crystal & system & theory & remark & ΔE_seg, most stable site, referenced to the like site in bulk RuAl (negative for binding) [eV] \\
\hline
Ru occupying Al sites at a symmetric tilt boundary in CsCl-type RuAl (Σ = 5, boundary plane (210), tilt axis [001]) & 0.84 solute atoms/nm² & r2SCAN meta-GGA & not checked against measurements & -0.53 \\